DFT results

Calculations on MnZnPI (Cm) (+2.25% biaxial strain in the (010) plane) with BLYP yield a density of states within about 0.4 eV of the Fermi level of 0.219 states/eV per atom and a largest spin moment on one atom of 4.256 μB.
Calculations on NiMoP2 (P63/mmc) (+2.4% uniaxial strain along [0001]) with GGA-PBE (remark: without LO-TO splitting) yield a highest zone-center phonon of 380 cm-1.
With GGA-PBEsol, we obtain for GaAlNP (Pmc21) (-0.75% biaxial strain in the (001) plane) a volume of 14.9 Å³/atom.
With optB88-vdW, we obtain for ordered InSe0.75S0.25 (P-6m2) (remark: doubtful: it includes the strain energy of another functional's geometry) an energy relative to the P3m1 order with 17% unlike pairs of -0.095 meV/atom.
Calculations on ordered Mg0.4Zn0.6O (R-3m) (+1% uniaxial strain along [11-20]) with PET-OMAD-S (machine-learned potential) yield a volume of 9.6 Å³/atom.
With PBE0, we obtain for NaBiV4O12 (P-1) (at 5 GPa) a computed band gap of 3.19 eV.
With DFT-LDA, we obtain for a freestanding sheet of WZrTiS6 a density of states within about 0.2 eV of the Fermi level of 0.591 states/eV per atom.
Calculations on ordered In0.5Sc0.5N (P3m1) with MACE-MPA-0 (machine-learned potential) (remark: without LO-TO splitting) yield a highest zone-center phonon of 509 cm-1.